FeTe$_2$, (010)-cut slab, thickness ≈ 9 Å by DFT (PBEsol) -> mean density of states in a window of roughly ±0.2 eV centred on E$_F$ 0.975 states/eV per atom, spin polarization near the Fermi level -43.56 %, largest atomic spin magnetic moment 1.405 Bohr magnetons
NbMoSe4 [Cm], sheet, 2 layers by r2SCAN+D3(BJ) -> mean NN distance 2.547 Å, thickness between the outermost atoms 9.720 Å, mean interlayer spacing ⟨d⟩ 6.361 Å
W$_2$Se$_3$Te [P3m1, trigonal], neutral Te$_{W}$ center (next to 3 Se and 3 Te), relative to the pure elements, supercell of 24 atoms by DFT-LDA (remark: doubtful: it includes the strain energy of another functional's geometry) -> defect formation energy 3.60 eV
Mg$_5$ZnO$_6$, (100)-cut slab, approx. thickness 13 Å, Cu instead of the outermost Mg by DFT (PBEsol) -> work function 5.43 eV
Ga$_2$Al$_3$Sb$_5$ [C2, monoclinic], (100) surface, 14.6 Å slab by DFT (PBEsol) -> CBM depth below vacuum 4.19 eV
Sc3B5P8 [Pm] by PET-OMat-S (machine-learned potential) -> arithmetic mean of the Voigt and Reuss shear moduli 53.68 GPa, Hill-averaged Young's modulus 127.1 GPa, maximum phonon frequency at Γ (simulation cell) 805.8 cm⁻¹
ScInN$_2$ [R-3m, rhombohedral], (10-10) surface, 3.7 Å slab by DFT (PBEsol) -> mean NN distance 2.125 Å, z$_{max}$ − z$_{min}$ of the slab's atomic positions 2.391 Å, shortest interatomic distance 2.052 Å
SnSiGe$_2$ [I-42d, tetragonal], (110) surface, 6.3-Å-thick slab passivated with hydrogen by DFT (PBEsol) (remark: doubtful: it includes the strain energy of another functional's geometry) -> surface energy referenced to the bulk and molecular H$_2$ 0.347 J/m2
SbGaSe2Te [Pm] by PBE+D3(BJ) -> cell parameter a 6.893 Å, b 3.906 Å, c-axis lattice parameter 9.630 Å, D$_{calc}$ 6.275 g/cm³, mean NN distance 2.740 Å, cell angle beta (conventional cell) 103.2 deg
YAuGe [P6$_3$mc, hexagonal], (11-20) surface, 8.8 Å slab by r2SCAN+rVV10 -> work function 3.92 eV
SnS$_2$ [Fd-3m, cubic], (001) surface, 10.5 Å slab by DFT (PBE) -> surface energy γ 0.29 J/m2
WP$_2$ [C2/m, monoclinic], (100) surface, 7.4 Å slab by DFT (PBE) -> work function 4.71 eV
W2GeSi3 [Cmmm], neutral Si vacancy (next to 2 Ge, 3 Si and 5 W), 24-atom cell by DFT (PBE) -> mean density of states in a window of roughly ±0.4 eV centred on E$_F$ 0.332 states/eV per atom
NbWSi4 [Cmmm], (100) surface, 4.6 Å film by DFT (PBEsol) -> mean NN distance 2.511 Å, z$_{max}$ − z$_{min}$ of the slab's atomic positions 2.641 Å, shortest interatomic distance 2.462 Å
TiMoN$_2$ [P-6m2, hexagonal], (11-20) surface, 5.2 Å slab by r2SCAN meta-GGA -> mean density of states in a window of roughly ±0.2 eV centred on E$_F$ 0.642 states/eV per atom
NaLiCu$_2$TiSe$_4$ [P-42m, tetragonal] by r2SCAN meta-GGA (remark: doubtful: the cell and its end members may not have kept one structure) -> energy relative to the composition-weighted average of NaCu$_3$TiSe$_4$ and NaLi$_3$TiSe$_4$ in their P-43m forms -11.63 meV atom⁻¹